HfO2: polar orthorhombic HfO2 with 1 N, 1 Ti and 1 H added, and 1 Hf and 2 O removed, in charge state +2, structure 1db7a5 by PBEsol -> energy from the start 0.10 eV
Si: silicon with 2 O added, structure c92d69 by DFT (r2SCAN) -> energy from the start -0.52 eV